At the PBEsol (partly with r2SCAN force constants) + T-matrix and Boltzmann transport level, Li_i in GaInZnO4 (space group R3m) (modeled as ordered, q = +1 defects at 1E20/cm³, no phonon scattering by electrons or holes) (remark: the same calculation in r2SCAN missed its lab check on dopants that give free carriers; the defect's scattering is probably a little low; the real, disordered material conducts heat much less well) shows a lattice thermal conductivity at 300 K (along c) of 15.5 W/(m K). According to HSE06 (partly with r2SCAN force constants) + T-matrix and Boltzmann transport, Pt_i in 2H-AlN (defect charge q = 0, n_def = 1 × 10^20 cm^-3, orientation-averaged) (remark: the same calculation in r2SCAN missed its lab check) has a lattice thermal conductivity at 300 K (with only the defect's force-constant change, as if it had no mass) of 140 W/(m K).